Calculated properties

According to HSE06+SOC, n-type conduction in ScInSnF₆ (P3m1) has a S (900 K, doping 1e+18 cm⁻³) of -681 uV/K, a S (900 K, doping 1e+19 cm⁻³) of -484 uV/K, a S (900 K, doping 1e+20 cm⁻³) of -296 uV/K and a S (900 K, doping 1e+21 cm⁻³) of -147 uV/K. According to DFT (r2SCAN), GdBiO₃ (R3̄) has a ΔH_f of -2.45 eV per atom. At the DFT (r2SCAN) level, CuGaCl₄ (P4̄2c) shows a wavenumber of the most intense infrared band of 357 1/cm, an intensity of the strongest IR band of 259 km/mol, an IR intensity summed over all modes of 668 km/mol and a highest LO frequency of the IR-active modes of 382 1/cm. At the DFT (r2SCAN) level, Sr₂PdF₆ (Cmce) shows an rms displacement u_rms of F along [100] at T = 298 K of 0.117 Å, a F rms displacement from equilibrium along b, ⟨u_b²⟩^(1/2), at 298 K of 0.118 Å and a F c-axis RMS displacement at 298 K of 0.118 Å.